DFT results

formula & space group & system & functional & remark & result \\
\hline
Lu5Tl3 & P63/mcm & r2SCAN structure & r2SCAN+SOC & - & Sharvin conductance per unit area through the (0001) plane 0.225 ×10¹⁵ S/m²; Sharvin conductance per unit area through the (10$\bar{1}$0) plane 0.202 ×10¹⁵ S/m²; Sharvin conductance per unit area through the (11$\bar{2}$0) plane 0.204 ×10¹⁵ S/m²; Sharvin conductance per unit area through the (10$\bar{1}$1) plane 0.223 ×10¹⁵ S/m² \\
the reaction W(CH3C(CH2)(CH3)N)* → W* + CH3C(CH2)(CH3)N* on Si-terminated tetragonal WSi2(112) & - & - & rev-vdW-DF2 & this method missed its lab check; the saddle has no imaginary mode on a rigid slab; the barrier may be too low, as DFT didn't follow the whole path; a much lower path may exist; an earlier saddle may be higher & activation energy from the adsorbed reactant 1.56 eV \\
cubic NiAl & Pm$\bar{3}$m & (3 2 $\bar{1}$) surface plane, unreconstructed, vicinal to (110) & r2SCAN+rVV10 on rescaled PBEsol geometries & not checked against measurements & surface formation energy 2.31 J m-2 \\
bare Pt(111) & - & reaction HfCp2Me2 → Hf(C5H5)Me2* + C5H5* (HfCp2Me2 = bis(cyclopentadienyl)dimethylhafnium), 1.07 nm² cell & r2SCAN+rVV10 & its electronic state is in doubt & Bader net atomic charge of the reacting Pt at the saddle point 0.04 e; Bader net atomic charge of the reacting Hf at the saddle point 2.13 e \\
a-InGaZnO$_{4}$ cooled at a rate of 3 × 10¹² K/s & - & In atom (neighbours O at 2.05, 2.07, 2.10 and 2.20 Å; nearest metal Ga at 2.98 Å; 2.12 Å from the defect) at an O vacancy (charge +1; the missing O was bonded to 2 In, 1 Ga and 1 Zn; nearest metals Ga at 1.6 Å, Zn at 2.0 Å, In at 2.1 Å, In at 2.5 Å and Zn at 3.3 Å) & LAK on r2SCAN geometries & not checked against measurements; a learned potential made the glass; the isotropic part lacks core polarization; this form is never the stable one in HSE06 & ¹¹⁵In hyperfine tensor average (A$_{xx}$ + A$_{yy}$ + A$_{zz}$)/3 313 MHz; principal hyperfine parameter A$_{ii}$ of ¹¹⁵In (smallest in magnitude) 276 MHz; ¹¹⁵In A-tensor principal value (middle by absolute value) 279 MHz; largest-magnitude eigenvalue of the In-115 hyperfine matrix 384 MHz \\
4H-SiC & - & complex of a substitutional Mg impurity at the Si site and a H interstitial, 4H polytype, charge -1, Cs symmetry, local vibrational mode: the 2nd highest of 3, a bend or wag of H across its bond to C & RPBE at r2SCAN's lattice & - & harmonic wavenumber ν̃ 1329 cm⁻¹ \\
α-cristobalite SiO2(101) with 4.9 F per nm² & - & etch step (*O)2SiF2 + HCl(g) → (*O)SiClF2 + *OH (HCl breaking the Si-O back bond; once the site has reacted with 1 HF), 1.63 nm² cell & HSE06-D3(BJ)//r2SCAN+rVV10 with a ωB97M-V cluster correction & not checked against measurements & E$_{ads}$ of the reactant (negative if bound) -0.19 eV; reaction energy ΔE$_{r}$ (product relative to isolated reactants) 0.40 eV \\
polar o-phase (Pca21) HfO$_{2}$ (101) film with 8 layers of metal ions and vacuum on both sides & - & polar axis c, 1×2 cell, with 1 × (F⁻ added on the positive face and O replaced by F on the negative face) per 73 Å² cell & r2SCAN+rVV10 & the same calculation in HSE06 missed its lab check; the k-mesh can miss a band edge & bulk-based ionization potential (IP) of the positive polar face 6.43 eV; ionization energy (IE) from the bulk VBM at the face with negative polarization charge 7.91 eV \\
B19 MoIr & Pmma & - & r2SCAN + Boltzmann transport & this method missed its lab check; the phonons aren't converged & EMFP at 295 K, ∥ a (ρλ product / phonon-limited resistivity) 5.70 nm; electron mean free path λ along b at 295 K, from the ρλ product and the phonon-limited resistivity 5.41 nm; c-axis electron mean free path at 295 K, ρλ/ρ$_{ph}$ 7.39 nm; current-weighted electron mean free path along the a axis at 295 K 7.18 nm; current-weighted electron MFP along b at 295 K 6.62 nm; λ$_{e}$ along c (current-weighted, T = 295 K) 8.03 nm \\
cubic Al$_{2}$Ca & Fd$\bar{3}$m & Ca antisite on the Al site & RPBE + dilute-defect thermodynamics & not checked against measurements & E$_{f}$,eff (low T, stoichiometric composition) 1.73 eV \\
an isolated pair of neutral Te and Bi atoms & - & lowest electronic state found, spin-unrestricted & scalar-relativistic r2SCAN & - & twice the total spin projection (2S_z) at 1.5 Å 1; twice the total spin projection (2S_z) at 1.6 Å 1; twice the total spin projection (2S_z) at 1.8 Å 1; twice the total spin projection (2S_z) at 2 Å 1; twice the total spin projection (2S_z) at 2.2 Å 1; twice the total spin projection (2S_z) at 2.4 Å 1 \\
In-Zn-O in the amorphous phase (In:Zn at. ratio 1:5) & - & In atom (neighbours O at 2.11, 2.11, 2.12, 2.17 and 2.32 Å; nearest metal Zn at 2.89 Å; 2.74 Å from the defect) at interstitial H (charge 0; as H on metal; nearest metals Zn at 1.6 Å, Zn at 1.8 Å, In at 2.7 Å, Zn at 2.9 Å and Zn at 2.9 Å) & DFT-r2SCAN & a learned potential made the glass; the structure isn't a minimum in HSE06; this method's Ga and In couplings were 30 to 70% too small in two measured radicals; the isotropic part lacks core polarization; this form is never the stable one in HSE06 & ¹¹⁵In hyperfine tensor average (A$_{xx}$ + A$_{yy}$ + A$_{zz}$)/3 -48.8 MHz; principal hyperfine parameter A$_{ii}$ of ¹¹⁵In (smallest in magnitude) -47.6 MHz; ¹¹⁵In A-tensor principal value (middle by absolute value) -48.4 MHz; largest-magnitude eigenvalue of the In-115 hyperfine matrix -50.5 MHz \\
SiO2 on Si0.75Ge0.25(001) strained to Si & - & Si atom (bonded to 1 F at 1.58 Å and 3 O at 1.58 to 1.62 Å; bonded to the added F; 4.4 Å into the amorphous SiO2 from the interface) at an O vacancy with added F (charge 0; spin moment 1 μB; 3.8 Å into the amorphous SiO2 from the interface) in a stack & DFT-HSE06 & one small model of the interface; the alloy is an ordered stand-in & Si IAO charge (ground state) 1.90 e \\
aqueous cleavage of the Si-O bond of Si(CH3)2(OSi(CH3)3)-OSi(CH3)3 by OH⁻ & - & 3 further explicit waters, etchant at 1 mol/L, associative path & B3LYP-D4/C-PCM & this method missed its lab check & G(top) − G(bottom) at 25 °C for the two points that set the ωB97M-V barrier 108.9 kJ/mol \\
SiH$_{3}$(ads) on freestanding ML-MoS$_{2}$ & - & coverage 0.72 per nm², intact & RPBE-D3//r2SCAN+rVV10 & not checked against measurements; the gap nearly closes, so it's sensitive to the cell and method & adsorption energy E$_{ads}$ (negative = exothermic) -0.46 eV \\
an O vacancy near the interface of amorphous HfO2 on amorphous InGaZn4O7 & - & 6.6 Å into the amorphous InGaZn4O7 from interface 2, at a site bonded to 1 Ga + 1 In + 2 Zn & DFT-HSE06 & one site in one model; a metastable level; the glass itself may hold the carrier; this method missed its lab check & trap energy E$_{T}$ − E$_{V}$ for the +1/0 transition, with respect to the a-InGaZn$_{4}$O$_{7}$ valence band 1.97 eV; CTL (+1/0) depth below the a-InGaZn$_{4}$O$_{7}$ CBM 0.50 eV; trap energy E$_{T}$ − E$_{V}$ for the +1/0 transition, with respect to the a-HfO$_{2}$ valence band 2.01 eV; CTL (+1/0) depth below the a-HfO$_{2}$ CBM 3.54 eV \\
gaseous tris(dimethylamido)bismuth (Bi(NMe2)3) & - & Bi atom (bonded to 3 N), isolated molecule & HSE06 ΔSCF on r2SCAN+rVV10 geometries & its lab check passed, but lacked some of these elements & core-level Bi 4f7/2 binding-energy shift (relative to Bi bonded to 3 C in gaseous BiMe3) 0.47 eV \\
O vacancy with added N near the interface of orthorhombic Hf0.5Zr0.5O2(100) on amorphous SiO2 & - & 0.3 Å into the orthorhombic Hf0.5Zr0.5O2 from interface 1 & DFT-HSE06 & one site in one model; the passivant doesn't stay bonded at the defect; this method missed its lab check & isotropic N-14 hyperfine coupling constant of the atom with the largest spin density, charge state +4 10.8 MHz \\
amorphous In$_{2}$O$_{3}$ capped with amorphous HfO$_{2}$ & - & In atom (bonded to 4 O at 2.02 to 2.06 Å; 3.6 Å from the defect's centre; 2.7 Å into the amorphous In2O3 from the interface) at an O vacancy with added 2 H (charge +4; 0.3 Å into the amorphous In2O3 from the interface) in a stack & DFT-HSE06 & one small model of the interface; includes a wider rearrangement of the stack; atoms move off their sites; the passivant doesn't stay bonded at the defect & In IAO charge (ground state) 1.28 e \\
neutral Fe atom interacting with a neutral Hf atom in vacuum & - & lowest electronic state found & scalar-relativistic r2SCAN & - & ΔE from the lowest to the next-lowest electronic configuration found at R = 1.3 Å 0.77 eV; ΔE from the lowest to the next-lowest electronic configuration found at R = 1.4 Å 0.87 eV; ΔE from the lowest to the next-lowest electronic configuration found at R = 1.8 Å 0.47 eV \\
β-Ga$_{2}$O$_{3}$ & C2/m & complex of a substitutional F impurity at the O site and a substitutional S impurity at the O site, charge +1, on the O site with 3 Ga at 1.84 to 1.94 Å, atom: Ga with 3 O at 1.81 to 1.83 Å and 1 F at 1.95 Å, 1.9 Å from the defect & r2SCAN ΔSCF & such values missed their lab check, which had only other elements & gallium 2p core-electron binding energy minus its value at the same site in the defect-free lattice 0.95 eV; Ga 2p core-level shift with respect to the site-averaged pristine bulk value 0.99 eV; Ga 2p BE shift due to initial-state effects, relative to the same lattice site in the pristine bulk 0.93 eV; final-state relaxation contribution to the Ga 2p BE shift from the perfect-lattice value at the same site 0.02 eV \\
c-Si & - & Sc interstitial, charge +1, spin 1, about C3v symmetry & PBEsol on HSE06 geometries & the ground state is unsure & total scandium spin population 0.37 electrons; total silicon spin population 1.63 electrons \\
triclinic ordered Hf$_{0.5}$Zr$_{0.5}$O$_{2}$ & P$\bar{1}$ & Si interstitial, an ordered alloy & G₀W₀@r2SCAN + r2SCAN relaxation energies & a lower state may be missing; an unsure finite-size correction; the host's gap may be too narrow; not converged with the cell's size; not checked against measurements & (+4/+2) transition level above the valence band 3.67 eV \\
hydroxylated α-Al$_{2}$O$_{3}$(0001) surface with 15.3 bridging OH groups per nm² & - & band of the bend of OH bonded to two Al (the 3rd highest in wavenumber of 3 such; one mode per cell) at the reacting site before the step O-H* + MoCl5 → O-MoCl4* + HCl, 1.4 nm² cell & DFT-PBEsol & not checked against measurements; less sure, as it couples to atoms that were held & per-cell infrared absorption intensity for light polarized normal to the surface 6.6 km/mol \\